DFT results

Crystal  Space group  Case  Theory  Result
Sc3BSn  Pm-3m  on the lattice of Sc3BPb  DFT-PBE  mean distance to the nearest neighbour 2.536 Å; mean distance from the Sn site to its 12 nearest neighbours 3.312 Å
PbZn3S4  R3m  -  MACE-MPA-0 (machine-learned potential)  volume 23.2 Å³ per atom